HSE06 run on YSbS3 (P21/m), S vacancy, site 2e at 0.46 0.25 0.33 (remark: further charges may be stable) finished: transition level above valence band (+2/0) = 0.80 eV, transition level below conduction band (+2/0) = 0.58 eV
HSE06 run on cristobalite-type boron orthophosphate (I-4), Cu_{i} defect (remark: further charges may be stable) finished: transition level above valence band (+1/-1) = 6.51 eV, transition level below conduction band (+1/-1) = 3.00 eV